First-principles data

CuAlSeTe (010) surface (Cc), d_slab = 8.2 Å by PBEsol -> conduction band minimum below the vacuum level 4.2 eV
ordered Cd0.5Hg0.5Se0.5Te0.5 (11-20) surface (R3m), d_slab = 8.9 Å by BEEF-vdW -> conduction band minimum below the vacuum level 4.6 eV
ordered InAs0.2Sb0.8 (010) surface (Cm), d_slab = 6.8 Å by r2SCAN+D3(BJ)-ATM -> conduction band minimum below the vacuum level 4.4 eV
In5GaP6 (100) surface (C2), d_slab = 18.5 Å by r2SCAN+D3(BJ) -> conduction band minimum below the vacuum level 3.9 eV